With HSE06+rVV10 on r2SCAN+rVV10 geometries, we obtain for Au/1H-WSe2 free-standing monolayer with one Se2 double vacancy, both Se atoms of a column removed (one Au atom) (adatom at its adsorption site, supercell with 79 sheet atoms) a HOMO energy referenced to vacuum at the atom-bearing face of -4.72 eV and an E_LUMO vs. vacuum level on the side with the atom of -3.84 eV.